a SrZnO$_2$(001) (Pnma)/La$_2$Pd$_2$O$_5$(100) (P4$_2$/m) junction was studied in r²SCAN+rVV10, where its work of separation equals 1.67 J/m², its shortest distance across equals 2.36 Å and its interface dipole equals 0.292 eV.
Within r²SCAN+rVV10, Fm-3m GeTe(111) on F-43m GaAs(111)B, fit 3 is found to have a work of separation of 0.947 J/m², a shortest distance across of 2.49 Å and an interface dipole of -0.252 eV.
Within r²SCAN+rVV10, a NiGe(001) (Pnma)/MoSe$_2$(0001) (P6$_3$/mmc) junction (remark: this method failed a lab check: work of separation) is found to have a work of separation of 0.467 J/m².
Within r²SCAN+rVV10, P6/mmm TaB2(0001) on Cm AlGa3N4(010) [wurtzite (11-20)] (remark: this method failed a lab check: work of separation) is found to have a work of separation of 3.00 J/m².
Within r²SCAN+rVV10, a BiOF(001) (P4/nmm)/InGaAs$_2$(001) (P-4m2) [zincblende (100)] junction is found to have a work of separation of 0.431 J/m², a shortest distance across of 2.07 Å and an interface dipole of -0.847 eV.
a Li$_2$O(111) (Fm-3m)/CuGaSe$_2$(101) (I-42d) junction was studied in r²SCAN+rVV10, where its work of separation equals 0.385 J/m², its shortest distance across equals 1.93 Å and its interface dipole equals -2.18 eV.
a BeO(10-10) (P6$_3$mc)/BaAl$_2$O$_4$(10-10) (P6$_3$22) junction, coincidence cell 2 was studied in r²SCAN+rVV10, where its work of separation equals 1.77 J/m², its shortest distance across equals 1.62 Å and its interface dipole equals 2.33 eV.
Within r²SCAN+rVV10, a CoSi(111) (P2$_1$3)/Ti$_2$O(0001) (P-3m1) junction, coincidence cell 2 is found to have a work of separation of 5.04 J/m², a shortest distance across of 2.44 Å and a contact potential of 0.445 eV.
an Al(111) (Fm-3m)/ScNiSb(110) (F-43m) junction was studied in r²SCAN+rVV10 (remark: this method failed a lab check: work of separation), where its work of separation equals 1.86 J/m².
Within r²SCAN+rVV10, matlockite-structured LaOBr(001) with a Pb(001) overlayer (remark: this method failed a lab check: a work of adhesion's change between two substrates) is found to have a work of separation of 0.230 J/m², a work of adhesion (at most twice the metal's surface energy) of 0.235 J/m² and a contact angle of 120 degrees.
a Nd$_2$O$_3$(0001) (P-3m1)/GaAs(111)A (F-43m) junction, coincidence cell 2 was studied in r²SCAN+rVV10, where its work of separation equals 1.53 J/m², its shortest distance across equals 1.97 Å and its interface dipole equals -1.30 eV.
Within r²SCAN+rVV10, fluorite-structured CaF$_2$(110) with a RuAl(110) overlayer (remark: this method failed a lab check: a work of adhesion's change between two substrates) is found to have a work of separation of 0.600 J/m², a work of adhesion (at most twice the metal's surface energy) of 0.599 J/m² and a contact angle of 141 degrees.
a ZrTe$_3$(001) (P2$_1$/m)/Nb$_3$Se$_4$(10-10) (P6$_3$/m) junction was studied in r²SCAN+rVV10, where its work of separation equals 0.928 J/m², its shortest distance across equals 2.77 Å and its contact potential equals 1.50 eV.
P63/mmc V2GaC(0001) on P-6m2 WC(11-20) was studied in r²SCAN+rVV10, where its work of separation equals 6.17 J/m², its shortest distance across equals 2.26 Å and its contact potential equals 0.115 eV.
a Cu$_3$Sn(100) (Pmmn)/PbTe(111) (Fm-3m) junction was studied in r²SCAN+rVV10 (remark: this method failed a lab check: work of separation), where its work of separation equals 0.582 J/m².
Within r²SCAN+rVV10, an Al$_5$C$_3$N(0001) (P6$_3$/mmc)/AlSb(111)A (F-43m) junction, coincidence cell 2 is found to have a work of separation of 0.797 J/m², a shortest distance across of 2.18 Å and an interface dipole of -1.19 eV.
Within r²SCAN+rVV10, an Au(110) (Fm-3m)/ZnWO$_4$(010) (P2/c) junction, coincidence cell 4 (remark: this method failed a lab check: work of separation) is found to have a work of separation of 0.663 J/m².
Within r²SCAN+rVV10, a CaI$_2$(0001) (P-3m1)/As$_2$Te$_3$(201) (C2/m) junction is found to have a work of separation of 0.160 J/m², a shortest distance across of 3.85 Å and an interface dipole of -0.110 eV.
Within r²SCAN+rVV10, a K$_2$PdCl$_4$(100) (P4/mmm)/InP(111)A (F-43m) junction, coincidence cell 3 is found to have a work of separation of 0.262 J/m², a shortest distance across of 2.95 Å and an interface dipole of -1.39 eV.
a MgO$_2$H$_2$(0001) (P-3m1)/CdS(111)A (F-43m) junction was studied in r²SCAN+rVV10, where its work of separation equals 0.152 J/m², its shortest distance across equals 2.50 Å and its interface dipole equals -0.110 eV.
Within r²SCAN+rVV10, a NdS(100) (Fm-3m)/TiO$_2$(100) (P4$_2$/mnm) junction (remark: this method failed a lab check: work of separation) is found to have a work of separation of 1.24 J/m².
Within r²SCAN+rVV10, a Ho$_2$O$_3$(110) (Ia-3)/ZnS(110) (F-43m) junction is found to have a work of separation of 1.48 J/m², a shortest distance across of 1.93 Å and an interface dipole of -2.49 eV.
Within r²SCAN+rVV10, a PrScO$_3$(100) (Pnma)/CeO$_2$(110) (Fm-3m) junction is found to have a work of separation of 1.51 J/m², a shortest distance across of 2.18 Å and an interface dipole of 1.43 eV.
F-43m GaP(100) on I-4 ZnAl2Se4(100) was studied in r²SCAN+rVV10, where its work of separation equals 2.27 J/m², its shortest distance across equals 2.29 Å and its interface dipole equals 0.0152 eV.